Simulation summary

When Pt on the Si site (Pt<sub>Si</sub>) in 4H-silicon carbide (4H host, defect with net charge +2 on the hexagonal silicon lattice site) is calculated with HSE06 (partly with r²SCAN force constants) + T-matrix (remark: not checked against measurements; the defect's scattering is probably a little low; a charged defect's resonance can depend on the cell's size; from a small supercell, whose images affect the defect strongly), the ν<sub>res</sub>, lowest resonant scattering frequency of phonons, sharp or broad, from phase shifts is 3.3 THz.